Calculated properties

PET-OMAD-S (machine-learned potential) run on Al3P2As (Pmn21), (100) surface, 9.9 Å film finished: γ_surf = 0.93 J m⁻²
PBEsol run on Ni2AsBi (P-6m2), (11-20) surface, 7.6 Å film finished: γ_surf = 0.94 J m⁻²
PW91 run on rhombohedral ordered Ga0.5Al0.5P (R3m), (11-20) face, film thickness 11.6 Å (remark: doubtful: it includes the strain energy of another functional's geometry) finished: γ_surf = 0.84 J m⁻²
SevenNet-0 (machine-learned potential) run on monoclinic Sc2TiSiO7 (Cm), (010) face, film thickness 13.0 Å finished: γ_surf = 1.19 J m⁻²
EAM (force field) run on gamma-MoNi3, (100) face, film thickness 6.3 Å finished: γ_surf = 1.60 J m⁻²
PBE run on HfZrO4 (P21/m), (010) surface, 7.1 Å film (remark: doubtful: it includes the strain energy of another functional's geometry) finished: γ_surf = 1.01 J m⁻²
LDA run on alpha-HGaO2, (010) face, film thickness 4.5 Å (remark: doubtful: it includes the strain energy of another functional's geometry) finished: γ_surf = 2.13 J m⁻²
MACE-MPA-0 (machine-learned potential) run on t-ZrO2, (100) face, film thickness 8.9 Å finished: γ_surf = 1.26 J m⁻² [lab value: ZrO2 (tetragonal, P42/nmc): mean surface energy 0.9 J/m² (nanostructure, surface enthalpy, nanocrystalline samples, area from XRD crystallite size, oxide melt solution calorimetry)]